Calculated properties

When IrAl31Bi16Sb16 (C2) is calculated with r2SCAN+rVV10, the density is 5.40 g/cc, the formation energy with respect to competing phases is 99 meV/atom and the cohesive energy is 3.33 eV atom⁻¹.

We ran RPBE on the (10-10) surface of Ti5ZnGa3 (P6_3/mcm) and found that its OH adsorption energy (RPBE) is -2.31 eV, its Ead of Cl using RPBE is -2.58 eV and its E_ads(Cl) − E_ads(OH) (RPBE) is -0.274 eV.

When Tl2CN2 (P-1) is calculated with r2SCAN+rVV10, the density is 7.56 g/cc, the formation energy with respect to competing phases is 80 meV/atom and the cohesive energy is 4.33 eV atom⁻¹.

When a neutral vacant Cu site (Va_Cu) in stannite-type CuZn2GaS4 is calculated with r2SCAN+rVV10, the vacancy-induced Δμ_tot is 0.00 μ_B.

We ran r2SCAN on Ni9Ge4B2 (I-42m) and found that its G-modulus is 52 GPa and its E is 143 GPa.

We ran r2SCAN on Ti4N5 (I4/m) (anion: N) and found that its ΔE_hydrolysis (to NH3) is -0.96 eV per H₂O.

We ran r2SCAN on NaAu2Si (Pnma) and found that its volume per atom is 19 Å3/atom.

When the (10-11) surface of W6Mo (R-3) is calculated with r2SCAN, the specific surface energy is 3.8 J m⁻².

When Fe3CrV4O16 (P2/m) is calculated with r2SCAN+U, the E_f is -2.1 eV atom⁻¹.

When Sr3Ni2Al9 (Immm) is calculated with r2SCAN+rVV10, the E_f is -0.3 eV atom⁻¹.

We ran the study of doping limits (r2SCAN, against HSE06's band edges) on Ca2Zr7O16 (R-3) and found that its p-type dopability limit above the valence band edge is 1.57 eV and its CBM energy minus n-type Fermi-level pinning energy is 0.73 eV.

We ran HSE06 on U2V2O11 (P2_1/c) and found that its theoretical energy band gap is 4.4 eV.

When petedunnite (CaZnSi2O6) is calculated with r2SCAN+U, scaled to measurement, the Eem(Mn²⁺) from r²SCAN+U is 1.83 eV.

When Hf44AgB90 (Cmmm) is calculated with r2SCAN, the volume per atom is 10 Å3/atom.

When the (001) surface of TiTaSbO6 (P-1) is calculated with r2SCAN, the ionization potential is 6.2 eV.

We ran r2SCANh on HgZnO2 (R-3m) (no spin) and found that its theoretical energy band gap is 2.0 eV.